Calculated properties

Calculations on NpLaN3 (Imma, no. 74) with DFT-r2SCAN yield an average QTAIM charge of La of 1.98 e, an average QTAIM charge of Np of 2.34 e and an average QTAIM charge of N of -1.44 e.

Calculations on HgUBr6 (P-1) with r2SCAN+U yield a Hg 5d orbital occupancy per atom of 10, an occupied Hg 5d band centre relative to the VBM of -5.99 eV, a U 6d orbital occupancy per atom of 2.2, a U 5f orbital occupancy per atom of 2.8, an occupied U 5f band centre relative to the VBM of -0.55 eV and a Br 4p orbital occupancy per atom of 5.3.

With DFT-r2SCAN, we obtain for ordered Ta0.5Nb0.5Mn (P4/mmm, no. 123) a B0 of 243 GPa.

Calculations on Sc3PtAu2 (P4/mmm) with DFT-r2SCAN yield a Sc-3d N(EF) per eV per Sc atom of 0.67, a Pt-5d N(EF) per eV per Pt atom of 0.23 and an Au-5d N(EF) per eV per Au atom of 0.093.

With r2SCAN+rVV10, we obtain for Rb5K3H8 (R-3m) an electron effective mass m* of 0.53 m_0.

With r2SCAN+rVV10, we obtain for Y8P3Te3Se (R-3m, no. 166) a mean imaginary dielectric constant ε₂ due to interband transitions at wavelengths of 800 to 2500 nm of 17.

With DFT-r2SCAN, we obtain for Cs2BaSe2O6 (R-3m, no. 166) an electron effective mass in the ab plane of 1.4 m_0 and an electron effective mass along [001] of 2.9 m_0.

With r2SCAN+U, we obtain for MoNpO4 (Cmmm, no. 65) a saturation magnetic polarisation Js of 0.73 T.

Calculations on Y4PI5 (C2/m, no. 12) with r2SCAN+rVV10 yield a volume-specific absorption cross-section σ_abs/V of a small sphere in H₂O (400–700 nm) of 20 μm²/μm³ and a volume-specific absorption cross-section σ_abs/V of a small sphere in H₂O (700–1350 nm) of 10 μm²/μm³.

With r2SCAN+U, we obtain for Cs3NpF7 (Cm) a magnetic moment on the neptunium atom of 2.61 Bohr magnetons.

With DFT-r2SCAN, we obtain for Ga3CuTi2 (Fmmm, no. 69) a ρλ along the worst axis of 47.6 ×10⁻¹⁶ Ω m².

With r2SCAN shifted to the HSE06 gap, we obtain for Er2SiO4Se (Pbcm) a long-wavelength limit of the optical refractive index n∞ of 2.16, an electronic dielectric constant of 4.68, a n(589 nm) of 2.24, a Δn(λ → ∞) of 0.037, a 589 nm birefringence of 0.042 and a reciprocal dispersive power of 21.

With DFT-r2SCAN, we obtain for K2La(NO3)5·2H2O (Fdd2) a N 2p orbital occupancy per atom of 1.8, an occupied N 2p band centre relative to the VBM of -7.49 eV, a H 1s orbital occupancy per atom of 0.4, an occupied H 1s band centre relative to the VBM of -6.43 eV, an O 2p orbital occupancy per atom of 4.5 and an occupied O 2p band centre relative to the VBM of -2.94 eV.

With DFT-r2SCAN, we obtain for Sr3CaSn4O12 (Pm) a calculated Eg of 2.8 eV.

With DFT-r2SCAN, we obtain for Ga3Ag6Ca2 (P-62m, no. 189) a R at λ = 450 nm of 69 %, a R at λ = 550 nm of 73 %, a R at λ = 633 nm of 75 % and a R at λ = 650 nm of 75 %.

Calculations on CoCaRbCl5 (C2/c, no. 15) with r2SCAN+U+rVV10 yield a main component Vzz of the EFG tensor at Rb of 4.54 ×10²¹ V/m², an EFG asymmetry parameter η at the Rb site of 0.27, a Rb quadrupolar coupling magnitude of 14.7 MHz, a position of the highest-frequency peak in the rubidium NQR spectrum of 7.42 MHz, a main component Vzz of the EFG tensor at Ca of -3.21 ×10²¹ V/m² and an EFG asymmetry parameter η at the Ca site of 0.26.

With r2SCAN+rVV10, we obtain for HfTe (P4/nmm, no. 129) an elastic constant C11 of 158 GPa, an elastic constant C12 of 87.0 GPa, an elastic constant C13 of 24.3 GPa, an elastic constant C33 of 40.5 GPa, an elastic constant C44 of 29.6 GPa and an elastic constant C66 of 79.9 GPa.

With DFT-r2SCAN, we obtain for In2AgSr2 (Amm2, no. 38) a real permittivity ε′ at 633 nm of -4.8 and an imaginary part of the relative permittivity at 633 nm of 8.9.

With DFT-r2SCAN, we obtain for Zn2Cu2IrNi2 (C2/m, no. 12) an energy width ΔE of the hyperbolic window of 0.00 eV and a mean imaginary dielectric constant ε₂ due to interband transitions at wavelengths of 800 to 2500 nm of 48.

With DFT-r2SCAN, we obtain for AlCr2W (Imm2, no. 44) a nearest-neighbour W–Cr distance of 2.55 Å, a smallest chromium–chromium separation d_min of 2.57 Å and a nearest-neighbour Cr–Al distance of 2.61 Å.

Calculations on AgRhSr2 (P21/m, no. 11) with DFT-r2SCAN yield a ρλ along the worst axis of 78.4 ×10⁻¹⁶ Ω m².

Calculations on ZrSc2K2Te6 (C2/m, no. 12) with r2SCAN+rVV10 shifted to the HSE06 gap yield a refractive index n for 589 nm light polarised normal to (001) of 3.02, a b-axis refractive index at 589 nm of 3.68 and a real part of the refractive index for E ∥ a at 589 nm of 3.72.

With DFT-r2SCAN, we obtain for AlAu3Ca2 (Cm, no. 8) a volume of 22 Å³/atom.

Calculations on Pu3MgK2O12 (P-1, no. 2) with r2SCAN+U yield an O 2p orbital occupancy per atom of 4.5 and an occupied O 2p band centre relative to the VBM of -2.61 eV.

Calculations on LaNi3B (Imma) with DFT-r2SCAN yield a volume-specific absorption cross-section σ_abs/V of a small sphere in H₂O (400–700 nm) of 17 μm²/μm³ and a volume-specific absorption cross-section σ_abs/V of a small sphere in H₂O (700–1350 nm) of 4.3 μm²/μm³.

With r2SCAN+U, we obtain for Ac2MgCrO6 (P21/c) a Cr quadrupolar coupling magnitude of 33.3 MHz, a position of the highest-frequency peak in the chromium NQR spectrum of 16.7 MHz, a main component Vzz of the EFG tensor at Ac of -4.25 ×10²¹ V/m² and an EFG asymmetry parameter η at the Ac site of 0.74.

Calculations on SnTl2S3 (C2/m, no. 12) with r2SCAN + spin-orbit coupling yield a band gap Eg including spin-orbit coupling (r2SCAN) of 0.87 eV. When it is measured, the band gap is 1.44 eV (indirect).

With DFT-r2SCAN, we obtain for SnTa2 (I4/mmm, no. 139) an unscreened free-electron (Drude) plasma energy of 4.35 eV, a minimum principal-axis bare plasma energy ħω_p,min of 4.13 eV, an energy of the lowest plasmon mode of 19.72 eV, a threshold photon energy ħω_ib for interband absorption of 0.35 eV, a solar absorptance at zero transmittance of 46 % and a T_vis of a 10 nm film of 20 %.

With DFT-r2SCAN, we obtain for TlMgPuO6 (P42nm) a magnitude of ms(Pu) with SOC of 1.09 Bohr magnetons.

With DFT-r2SCAN, we obtain for Al2Pd8Se (P4/mmm, no. 123) a real permittivity ε′ at 633 nm of -11 and an imaginary part of the relative permittivity at 633 nm of 24.

With DFT-r2SCAN, we obtain for IrRh6V (P4/mmm, no. 123) a volume of 14 Å³/atom.

Calculations on Sc3N2S (P63/mmc, no. 194) with DFT-r2SCAN yield an interband part of Im ε(ω) at a photon energy of 0.5 eV of 0.00, an interband part of Im ε(ω) at a photon energy of 0.75 eV of 0.96, an interband part of Im ε(ω) at a photon energy of 1 eV of 8.3, an interband part of Im ε(ω) at a photon energy of 1.25 eV of 19, an interband part of Im ε(ω) at a photon energy of 1.5 eV of 16 and an interband part of Im ε(ω) at a photon energy of 2 eV of 3.4.